Computed values

| Crystal | Functional | Result |
|---|---|---|
| hexagonal MoN (101̄0) on CsCl-type TmTl (100) | r2SCAN+rVV10 | work per unit area to separate the interface into two free surfaces 3.70 J/m^2; shortest film–substrate distance 2.22 Å; work function difference (MoN minus TmTl) 0.72 eV |
| Pmmn Ag3Sn(001) on Im-3 CoSb3(110) | r2SCAN+rVV10 | shortest film–substrate distance 2.46 Å |